compound, symmetry, system, theory, result
orthorhombic Mn5Co, Amm2, -, HSE06, volume per atom 10.0 Å3/atom
rhombohedral CuGaSi2O6, R3, -1% isotropic strain within the (0001) plane, rSCAN, effective mass of electrons 0.38 m0